Cu(111) (clean surface), ordered monolayer of the amine C4H11N (R-NH2 → RNH2*, R = butyl) by optB88-vdW on rev-vdW-DF2 geometries (remark: this kind of calculation missed its lab check; at one density or more, not every molecule is bonded to the surface) -> surface density that minimises the energy per adsorbed molecule (3.64, 4.55 and 5.21 compared) 3.64 molecules/nm²
bare (001) surface of the monoclinic polymorph of WO3, ordered monolayer of the alcohol C12H26O (R-OH → RO* + H*, R = dodecyl, H* on a surface anion) by optB88-vdW on rev-vdW-DF2 geometries (remark: this kind of calculation missed its lab check; at one density or more, protons moved, so the layer isn't quite the equation's product) -> energetically most favourable coverage on a per-molecule basis, of 1.84 and 3.69 3.69 molecules/nm²
hydroxylated α-Al2O3(0001) (15.3 bridging OH/nm²), ordered monolayer of the silanetriol C2H8O3Si (O-H* + R-Si(OH)3 → O-Si(OH)2R* + H2O, R = ethyl) by optB88-vdW on rev-vdW-DF2 geometries (remark: this kind of calculation missed its lab check; the silanes aren't cross-linked) -> energetically most favourable coverage on a per-molecule basis, of 3.41 and 5.11 3.41 molecules/nm²
bare monoclinic HfO2(001), ordered monolayer of the carboxylic acid C5H10O2 (R-COOH → RCOO* + H*, R = butyl, H* on a surface anion) by optB88-vdW on rev-vdW-DF2 geometries (remark: this kind of calculation missed its lab check; at one density or more, includes a rearrangement of the surface) -> energetically most favourable coverage on a per-molecule basis, of 2.53 and 3.79 2.53 molecules/nm²